Computed values

* OsY in P63/mmc: r2SCAN E_form -0.3 eV per atom
* Pb3Si4 in R-3m: optPBE-vdW (remark: doubtful: it includes the strain energy of another functional's geometry) E_form 0.4 eV per atom
* Al4Co3Pt in P4/mmm: HSE06 E_form -0.6 eV per atom
* Pt6Co2FeHf3 in C2/m: rev-vdW-DF2 (remark: doubtful: it includes the strain energy of another functional's geometry) E_form -0.8 eV per atom
* Ag2PdLa in R3m: r2SCAN E_form -0.4 eV per atom
* AgNi3Al4 in Cmmm: r2SCAN E_form -0.5 eV per atom
* AuPtAg10 in Fmmm: r2SCAN+rVV10 E_form 0.0 eV per atom
* VTiGe in I4/mmm: r2SCAN+SOC (remark: doubtful: it includes the strain energy of another functional's geometry) E_form -0.6 eV per atom
* La3Mg2Ga in P-3m1: LDA E_form -0.3 eV per atom
* La3YPSbBi2 in Pm: optB88-vdW (remark: doubtful: it includes the strain energy of another functional's geometry) E_form -1.2 eV per atom
* Al2RhRu2Ti in Cmmm: PBEsol E_form -0.8 eV per atom
* cubic spinel Zn2GeO4 in Fd-3m: HSE06 E_form -1.6 eV per atom
* NbTa3N4 in P-6m2: PET-MAD-S 1.6 (machine-learned potential) E_form -1.4 eV per atom
* TlSbS3 in Cmc21: LDA E_form -0.4 eV per atom
* ScZrRu2 in Fm-3m: AM05 E_form -0.6 eV per atom
* PtSeSO8 in Cm: MACE-MPA-0+D3(BJ) (machine-learned potential) E_form -0.9 eV per atom